First-principles data

Q: What does LDA give for CrB-type YGe [Cmcm]?
A: The volume per atom is 21.4 Å³ per atom.

Q: What does HSE06 give for PuGe2 [C2/c] (uniaxial strain ∥ [001]: +1.5%)?
A: The net magnetization is 0.00 Bohr magnetons per atom.